(101) α-cristobalite SiO<sub>2</sub> bearing 4.9 CH<sub>3</sub> groups bonded to Si per nm², etch step (*O)3Si(CH3) + HF(g) + NH3(g) → (*O)2SiF(CH3) + *OH + NH3(g) (HF breaking the Si-O back bond, with NH3 as the proton's relay), 1.63 nm² slab model by HSE06-D3(BJ)//r2SCAN+rVV10 → calculated gap of the thin slab with its surface states (before the step) 7.36 eV, highest occupied level of the slab (before the step, relative to vacuum) -8.14 eV, lowest unoccupied level of the slab (before the step, relative to vacuum) -0.78 eV, calculated gap of the thin slab with its surface states (after the step, with any gaseous product gone) 7.41 eV, highest occupied level of the slab (after the step, with any gaseous product gone, relative to vacuum) -8.18 eV, lowest unoccupied level of the slab (after the step, with any gaseous product gone, relative to vacuum) -0.77 eV
Si0.5Ge0.5(100)-(2×1), with one F on each dimer atom, etch step F2(g) → F (on a further Ge) + F (on the site's neighbour Ge and a further Si), with the surface's Ge-Si parted (the first reaction of F2 near the Ge-Ge back bond of (*Ge)(*Si)(*SiF)GeF), near the site: one Ge that starts bonded to Si at 2.37, Ge at 2.43, Ge at 2.45 and Ge at 2.45 Å, 1.22 nm² cell by r2SCAN+rVV10 (remark: its k-points omit Γ, so the gap may be too wide; one random arrangement of the alloy) → calculated gap of the thin slab with its surface states (before the step) 1.41 eV, calculated gap of the thin slab with its surface states (with the products adsorbed) 1.08 eV
AlN(0001), with OH on three in four of the top Al atoms and H2O on the rest, etch step *Al + *OH + HCl(g) + H2O(g) → *Al-Cl + H2O(g) + H2O(g) (HCl turning OH into H2O, with H2O as the proton's relay), 1.00 nm² cell by HSE06-D3(BJ)//r2SCAN+rVV10 (remark: one edge is a state of the slab's back; other bonds change too; the polar slab has an unscreened field; the product has a lower form; the surface is metastable, as it has a lower form) → calculated gap of the thin slab with its surface states (after the step, with any gaseous product gone) 3.85 eV, highest occupied level of the slab (after the step, with any gaseous product gone, relative to vacuum) -7.43 eV, lowest unoccupied level of the slab (after the step, with any gaseous product gone, relative to vacuum) -3.58 eV
α-Al<sub>2</sub>O<sub>3</sub>(0001) hydroxylated to 15.3 bridging OH/nm², reaction O-H* + InEt3 → O-InEt2* + C2H6 (first ligand exchange), lateral cell size 1.37 nm² by HSE06-D3(BJ)//r2SCAN+rVV10 → calculated gap of the thin slab with its surface states (before the step) 5.65 eV, highest occupied level of the slab (before the step, relative to vacuum) -6.32 eV, lowest unoccupied level of the slab (before the step, relative to vacuum) -0.67 eV, calculated gap of the thin slab with its surface states (at the transition state) 4.73 eV, calculated gap of the thin slab with its surface states (after the step, with any gaseous product gone) 4.51 eV, highest occupied level of the slab (after the step, with any gaseous product gone, relative to vacuum) -5.48 eV
bare amorphous InGaZnO4, etch step COF2(g) → COF (on 1 Ga and 1 O) + F (on 2 Zn), with the surface's O-Ga and In-O formed (COF2 breaking its C-F bond), 1.16 nm² cell by HSE06-D3(BJ)//r2SCAN+rVV10 (remark: one patch of a glass that a learned potential made) → calculated gap of the thin slab with its surface states (before the step) 2.99 eV, highest occupied level of the slab (before the step, relative to vacuum) -8.03 eV, lowest unoccupied level of the slab (before the step, relative to vacuum) -5.04 eV, calculated gap of the thin slab with its surface states (with the products adsorbed) 2.74 eV
H/Ge(110) at a coverage of one H on every top-layer Ge atom, etch step (*Ge)(*GeH)2Ge• + CF3I(g) → (*Ge)(*GeH)2GeI + CF3(g) (the dangling bond taking I from CF3I), 1.36 nm² slab model by HSE06-D3(BJ)//r2SCAN+rVV10 (remark: its k-points omit Γ, so the gap may be too wide) → calculated gap of the thin slab with its surface states (before the step) 1.15 eV, highest occupied level of the slab (before the step, relative to vacuum) -5.03 eV, lowest unoccupied level of the slab (before the step, relative to vacuum) -3.88 eV, calculated gap of the thin slab with its surface states (after the step, with any gaseous product gone) 2.41 eV, highest occupied level of the slab (after the step, with any gaseous product gone, relative to vacuum) -5.38 eV, lowest unoccupied level of the slab (after the step, with any gaseous product gone, relative to vacuum) -2.97 eV
β-Si<sub>3</sub>N<sub>4</sub>(0001) with respective NH<sub>2</sub> and NH surface densities of 6.0 and 6.0 nm⁻², reaction N-H* + PO(OMe)3 → N-PO(OMe)2* + MeOH (first ligand exchange), lateral cell size 1.50 nm² by r2SCAN+rVV10 → calculated gap of the thin slab with its surface states (before the step) 3.70 eV, calculated gap of the thin slab with its surface states (at the transition state) 3.96 eV, calculated gap of the thin slab with its surface states (after the step, with any gaseous product gone) 3.81 eV
Si(100)-2×1 fully terminated by H–Si–Si–H dimers, reaction Si-H* + Si(OEt)4 → Si-OEt* + SiH(OEt)3 (ligand's swap with surface hydrogen), lateral cell size 1.18 nm² by HSE06-D3(BJ)//r2SCAN+rVV10 (remark: its k-points omit Γ, so the gap may be too wide) → calculated gap of the thin slab with its surface states (before the step) 2.12 eV, highest occupied level of the slab (before the step, relative to vacuum) -5.50 eV, lowest unoccupied level of the slab (before the step, relative to vacuum) -3.38 eV, calculated gap of the thin slab with its surface states (at the transition state) 2.09 eV, calculated gap of the thin slab with its surface states (after the step, with any gaseous product gone) 2.09 eV, highest occupied level of the slab (after the step, with any gaseous product gone, relative to vacuum) -5.23 eV
bare MgO(100), etch step ClF3(g) → ClF2 (on 2 Mg and 1 O) + F (on 2 Mg) (ClF3 breaking its Cl-F bond), 1.41 nm² cell by r2SCAN+rVV10 → calculated gap of the thin slab with its surface states (before the step) 4.07 eV